Task: estimate the r2SCAN+rVV10 result for a 4-layer stack of InSe in AbbA BccB CaaC AbbA stacking (stacking read from the bottom up, capitals denote anions, electrostatically doped in a symmetric double-gate geometry, carrier temperature 300 K, ions clamped) (remark: not checked against measurements).
Answer: layer-resolved hole fraction (layer 1 from the bottom, n<sub>h</sub> = 3×10¹³ cm⁻²) 0.20, layer-resolved hole fraction (layer 2 from the bottom, n<sub>h</sub> = 3×10¹³ cm⁻²) 0.30, layer-resolved hole fraction (layer 3 from the bottom, n<sub>h</sub> = 3×10¹³ cm⁻²) 0.30, layer-resolved hole fraction (layer 4 from the bottom, n<sub>h</sub> = 3×10¹³ cm⁻²) 0.20, layer-resolved hole fraction (layer 1 from the bottom, n<sub>h</sub> = 1×10¹³ cm⁻²) 0.17 and layer-resolved hole fraction (layer 2 from the bottom, n<sub>h</sub> = 1×10¹³ cm⁻²) 0.34

Task: estimate the LDA result for WSe<sub>2</sub> (3 layers, stacked AbA BcB CaC) (stacking read from the bottom up, capitals denote anions, electrostatically doped in a symmetric double-gate geometry, carrier temperature 300 K, ions clamped) (remark: not checked against measurements).
Answer: layer-resolved hole fraction (layer 1 from the bottom, n<sub>h</sub> = 3×10¹³ cm⁻²) 0.17, layer-resolved hole fraction (layer 2 from the bottom, n<sub>h</sub> = 3×10¹³ cm⁻²) 0.53, layer-resolved hole fraction (layer 3 from the bottom, n<sub>h</sub> = 3×10¹³ cm⁻²) 0.30, layer-resolved hole fraction (layer 1 from the bottom, n<sub>h</sub> = 1×10¹³ cm⁻²) 0.15, layer-resolved hole fraction (layer 2 from the bottom, n<sub>h</sub> = 1×10¹³ cm⁻²) 0.56 and layer-resolved hole fraction (layer 3 from the bottom, n<sub>h</sub> = 1×10¹³ cm⁻²) 0.29

Q: What does LDA give for an antiparallel-stacked SnS<sub>2</sub> bilayer in the AbC AcB configuration (stacking read from the bottom up, capitals denote anions, electrostatically doped in a symmetric double-gate geometry, carrier temperature 300 K, ions clamped) (remark: not checked against measurements)?
A: The layer-resolved hole fraction (layer 1 from the bottom, n<sub>h</sub> = 3×10¹³ cm⁻²) is 0.53, the layer-resolved hole fraction (layer 2 from the bottom, n<sub>h</sub> = 3×10¹³ cm⁻²) is 0.47, the layer-resolved hole fraction (layer 1 from the bottom, n<sub>h</sub> = 1×10¹³ cm⁻²) is 0.55, the layer-resolved hole fraction (layer 2 from the bottom, n<sub>h</sub> = 1×10¹³ cm⁻²) is 0.45, the layer-resolved hole fraction (layer 1 from the bottom, n<sub>h</sub> = 0.3×10¹³ cm⁻²) is 0.57 and the layer-resolved hole fraction (layer 2 from the bottom, n<sub>h</sub> = 0.3×10¹³ cm⁻²) is 0.43.